Calculated properties

amorphous In-Ga-Zn oxide (In:Ga:Zn = 1:2:1), O atom (bonded to 2 Ga and 2 Zn; 2.56 Å from the defect) at interstitial H (charge -1; as a hydroxyl; nearest metals Ga at 2.2 Å, Zn at 2.4 Å, Zn at 2.5 Å, Ga at 2.5 Å and Zn at 2.6 Å) by LAK on r²SCAN geometries (remark: such values missed their lab check; a learned potential made the glass; metals trap two of the electrons, and in HSE06 such forms are almost never as stable as charge +1; includes a lasting rearrangement of the glass) -> quadrupole coupling C_Q of ¹⁷O 1.79 MHz
a-InZnO (In:Zn = 2:1), O atom (bonded to 2 In and 2 Zn; to 2 In and 1 Zn without the defect; 3.48 Å from the defect) at interstitial H (charge -1; as a hydroxyl; nearest metals Zn at 2.5 Å, In at 2.5 Å, Zn at 2.5 Å, In at 2.9 Å and Zn at 3.1 Å) by HSE06 on r²SCAN geometries (remark: such values missed their lab check; a learned potential made the glass; it may ionize in a larger cell; metals trap two of the electrons, and in HSE06 such forms are almost never as stable as charge +1) -> quadrupole coupling C_Q of ¹⁷O -4.59 MHz
a-GaZnO (Ga:Zn = 1:5), O atom (bonded to 4 Zn at 1.93 to 2.08 Å), quenched structure 3, no defects by HSE06 on r²SCAN geometries (remark: such values missed their lab check; a learned potential made the glass) -> quadrupole coupling C_Q of ¹⁷O 2.33 MHz
a-InGaO (In:Ga = 1:2), O atom (bonded to 3 Ga; 2.50 Å from the defect) at an O vacancy (charge +2; the missing O was bonded to 1 In and 2 Ga; nearest metals Ga at 1.7 Å, Ga at 2.0 Å, In at 2.5 Å, Ga at 3.0 Å and Ga at 3.0 Å) by HSE06 on r²SCAN geometries (remark: such values missed their lab check; a learned potential made the glass) -> quadrupole coupling C_Q of ¹⁷O 5.96 MHz
a-InZnO (In:Zn = 5:1), O atom (bonded to 2 In and 1 Zn; 3.48 Å from the defect) at interstitial H (charge -1; as H on metal; nearest metals In at 1.8 Å, In at 2.3 Å, In at 2.5 Å, In at 3.1 Å and In at 3.1 Å) by LAK on r²SCAN geometries (remark: such values missed their lab check; a learned potential made the glass; usually not the lowest form at this charge; includes a lasting rearrangement of the glass) -> quadrupole coupling C_Q of ¹⁷O 4.08 MHz
amorphous phase of InGaZnO₄ (3 K/ps quench), O atom (bonded to 2 Ga and 2 Zn at 1.88 to 2.17 Å), quenched structure 6, no defects by r2SCAN (remark: such values missed their lab check; a learned potential made the glass) -> quadrupole coupling C_Q of ¹⁷O 3.37 MHz, field-gradient asymmetry η 0.83
amorphous Ga-Zn oxide (Ga:Zn = 1:1), O atom (bonded to 1 Ga and 3 Zn; 3.14 Å from the defect) at an O vacancy holding two H (charge +2; as one H on metal and a hydroxyl; the missing O was bonded to 2 Ga and 1 Zn; nearest metals Ga at 1.8 Å, Zn at 2.2 Å, Ga at 2.9 Å, Zn at 3.1 Å and Ga at 3.2 Å) by r2SCAN (remark: such values missed their lab check; a learned potential made the glass; the sign means little, as η is near 1) -> quadrupole coupling C_Q of ¹⁷O 1.93 MHz, field-gradient asymmetry η 0.90
a-InGaO (In:Ga = 1:1), O atom (bonded to 1 In and 2 Ga at 1.84 to 2.07 Å), quenched structure 8, no defects by r2SCAN (remark: such values missed their lab check; a learned potential made the glass) -> quadrupole coupling C_Q of ¹⁷O 6.01 MHz, field-gradient asymmetry η 0.21